GdVO3 (space group Pnma), (100) surface, 11.2 Å film by GGA-PBEsol (remark: not the ground state) -> density of electronic states g(E) within roughly 0.2 eV on either side of the Fermi level 0.736 states/eV per atom, spin polarisation of the electronic states near the Fermi level 40.61 %, maximum local spin moment 6.885 Bohr magnetons
Ba4GaO (space group Pmn21, orthorhombic) by r²SCAN -> unit-cell parameter a 10.96 Å, unit-cell parameter b 7.749 Å, c lattice constant 5.730 Å, density 4.333 g/cm^3, mean nearest-neighbour (NN) spacing 2.695 Å, shortest interatomic distance d_min 2.505 Å
NiZr (space group I4/mmm, tetragonal) by r²SCAN -> density 7.659 g/cm^3, mean nearest-neighbour (NN) spacing 2.679 Å, unit-cell parameter a 6.459 Å, c lattice constant 12.47 Å, average bond length from Zr to its 8 closest atoms 2.772 Å
CaMg5Se6 (space group P31m) by MS1 -> m_e* 0.24 m₀
Sc2Cu2Sn (space group Cmmm), (110) surface, 15.8 Å film by LDA (remark: doubtful: it includes the strain energy of another functional's geometry) -> surface formation energy 1.63 J/m2
Ba3Mn2CoO9 (space group R3m, rhombohedral), neutral Ba monovacancy (site 2 of 3), 30-atom supercell, elemental reference states by GGA-PBEsol -> energy of formation 7.81 eV
PrCo2Si2 (space group I4/mmm), (100) surface, 5.8 Å film by GGA-PBEsol -> maximum local spin moment 2.181 Bohr magnetons
ordered In0.5Ga0.5P0.25As0.75 (space group Amm2, orthorhombic), Al substituting for In, 1 out of 8 by r²SCAN -> unit-cell parameter a 4.090 Å, unit-cell parameter b 8.210 Å, c lattice constant 11.67 Å, average distance from the impurity site to the 4 nearest atoms 2.450 Å, relative change in volume per atom -1.417 %
Ir3Cu2(0001) surface (space group R-3m, rhombohedral), 10.7 Å slab by GGA-PBEsol -> density of electronic states g(E) within roughly 0.2 eV on either side of the Fermi level 1.560 states/eV per atom
Zr2V3Ir (space group P63/mmc, hexagonal) by r²SCAN -> density of electronic states g(E) within roughly 0.4 eV on either side of the Fermi level 0.946 states/eV per atom
Nb7Mo5 (space group Cmmm) by r²SCAN-L -> density of electronic states g(E) within roughly 0.4 eV on either side of the Fermi level 0.863 states/eV per atom
MgPd3P, (010) slab, slab thickness of about 8 Å, indexed in the ordered cell, Mg atoms nearest the surface replaced with Zn by GGA-PBEsol -> E_vac − E_F 4.91 eV